* additional N atom in a-W2C, in one cell, at the highest saddle of the easiest endless path, with nearby atoms W 2.04, W 2.05, W 2.07, W 2.32, W 2.37, W 2.56 Å away: r²SCAN (remark: a learned potential made the glass) lowest of three N normal-mode frequencies (imaginary), host fixed 251 cm^-1, second-highest of the three vibrational frequencies of N in the frozen host 594 cm^-1, highest of the three N vibrational frequencies with host atoms fixed 661 cm^-1